Computed values

transition-state theory on rev-vdW-DF2//r2SCAN+rVV10 gives the reaction N-H* + RuO4 → N-RuO3(OH)* on amorphous Si3N4 with 4.3 NH2 and 4.3 NH per nm² (1.16 nm² cell, gas at 10 Pa) (remark: this method missed its lab check on sticking probabilities; a lower path may exist; a spin crossing wasn't calculated; an electron probably moves on adsorption; its edge-sharing tetrahedra may be unusually reactive; its electronic state is in doubt; one patch of a glass that a learned potential made; the product can fall back, so it assumes a further step that takes 1 s; the slab has a lower form; with estimated vibrations) a log10 of the net rate per site in s⁻¹ at 150 °C, ignoring competing reactions of -13.2, a log10 of the net rate per site in s⁻¹ at 250 °C, ignoring competing reactions of -13.3, a log10 of the net rate per site in s⁻¹ at 350 °C, ignoring competing reactions of -13.2 and a log10 of the net rate per site in s⁻¹ at 450 °C, ignoring competing reactions of -13.2.

transition-state theory on ωB97M-V//r2SCAN+rVV10 gives the reaction O-H* + Al(iBu)3 → O-Al(iBu)2* + isobutane (Al(iBu)3 = triisobutylaluminium) on amorphous SiO2 surface bearing 4.1 OH groups per nm² (surface cell area 1.45 nm², p = 10 Pa) (remark: r2SCAN+rVV10 missed its lab check on sticking probabilities; one patch of a glass that a learned potential made; the adsorbed and transition states count from slightly different forms of the surface; the reference surface relaxed to a lower form; the slab has a lower form) a log10 of the net rate per site in s⁻¹ at 150 °C, ignoring competing reactions of 4.3, a log10 of the net rate per site in s⁻¹ at 250 °C, ignoring competing reactions of 4.2, a log10 of the net rate per site in s⁻¹ at 350 °C, ignoring competing reactions of 3.9 and a log10 of the net rate per site in s⁻¹ at 450 °C, ignoring competing reactions of 3.1.